Calculated properties

| Crystal | Case | Method | Remark | Mean Cl-Si ICOHP (added Cl bonded to 1 Si) [eV] | Mean Cl-Si bond order ICOBI (added Cl bonded to 1 Si) |
|---|---|---|---|---|---|
| initially bare β-Si3N4(10-10), after adsorbing 6.0 Cl per nm² | 1.32 nm² cell | r2SCAN+rVV10 | a rebuilt layer, which a real surface needn't reach; from a provisional projection | -7.91 | 0.90 |